When the reaction CH3CH2OH* → CH2CH2OH* + H* on Rh(111) precovered with 9.9 CO per nm² (1.01 nm² cell) is calculated with harmonic transition-state theory on RPBE//rev-vdW-DF2 (remark: the reactant is unbound in this method, so this means little), the log10 of the forward rate constant in s⁻¹ (200 °C) is -4.3, the log10 of the forward rate constant in s⁻¹ (300 °C) is -1.4 and the log10 of the forward rate constant in s⁻¹ (400 °C) is 0.6.